DFT results

rev-vdW-DF2 predicts that the band of the antisymmetric Mo-Cl stretch of Cl bonded to Mo and Ru (one mode per cell) at the reacting site after the step MoCl4* → MoCl3* + Cl* (earlier: MoCl5 dissociates at its bond to Cl) on Ru(0001) (clean) (simulation cell of 1.0 nm²) (remark: the product may have lower forms) has a mean bond distance of the stretching bonds of 2.373 Å.